Simulation summary

crystal; space group; case; method; hole eff. mass (directional harmonic avg.) [m_0]; strain energy [meV per atom]; applied uniaxial stress (σ > 0 for tension) [GPa]
YAuO2; P63/mmc; +3% uniaxial strain along [11-20]; GGA-PBEsol; 0.746; 5.633; 3.856